{"compound": "amorphous InGaZnO4 with a low mass density of 5.53 g cm⁻³", "system": "In atom (neighbours O at 2.09, 2.13, 2.18, 2.21, 2.26 and 2.34 Å; nearest metal Zn at 2.93 Å; 5.14 Å from the defect) at an O vacancy (charge +1; the missing O was bonded to 2 In and 1 Ga; nearest metals Ga at 1.3 Å, In at 1.9 Å, In at 2.7 Å, Ga at 3.3 Å and Zn at 3.6 Å)", "method": "r²SCAN", "remark": "not checked against measurements; a learned potential made the glass; this method's Ga and In couplings were 30 to 70% too small in two measured radicals; the isotropic part lacks core polarization; this form is never the stable one in HSE06", "¹¹⁵In hyperfine tensor average (A_xx + A_yy + A_zz)/3 [MHz]": 63.3, "smallest-magnitude principal value of the ¹¹⁵In hyperfine tensor [MHz]": 61.6, "principal hyperfine parameter A_ii of ¹¹⁵In (second largest in magnitude) [MHz]": 62.0, "largest-magnitude eigenvalue of the In-115 hyperfine matrix [MHz]": 66.4}